First-principles data

Formula; Space group; Method; Remark; E_form [eV per atom]; observed
MgCd2Zn2Te5; R3m; hybrid DFT (HSE06); -; -0.7; -
TaIn3S4; I-43m; DFT (r2SCAN); -; -0.7; -
SnInAu6; P-6m2; DFT-PBEsol; -; -0.1; -
RhIrNi2Al4; Pmm2; MS2; -; -0.8; -
Ba2CdO3; P-3m1; DFT (r2SCAN); doubtful: two programs disagree under PBEsol; -2.2; -
Al2LiSc3; P4/mmm; DFT (LDA); -; -0.3; -
YPr2K3S6; C2/m; PET-OMat-S (machine-learned potential); -; -1.9; -
NaCuS; P63/mmc; DFT (r2SCAN); -; -0.8; -
strontium fluorosilicate (SrSiF6); R-3; DFT (r2SCAN); -; -3.8; -
PbSrSSe; P4/mmm; DFT (r2SCAN); -; -1.5; -
RhTi; P2/m; hybrid DFT (HSE06); -; -0.9; RhTi (phase not stated): formation enthalpy -143 kJ/mol (calorimetry at 1400 K, high-temperature mixing calorimetry)
ScRbTe2; P6_3/mmc; r2SCAN+D3(BJ); -; -1.5; -
Ca4ClF3At4; I-42m; mBEEF; doubtful: it includes the strain energy of another functional's geometry; -2.8; -
LaC3O6H3; R3m; hybrid DFT (HSE06); doubtful: it includes the strain energy of another functional's geometry; -1.5; -
LaSrSi4; I-4m2; DFT-PBEsol; -; -0.6; -
CsLi2Cl3; Immm; BEEF-vdW; -; -2.0; -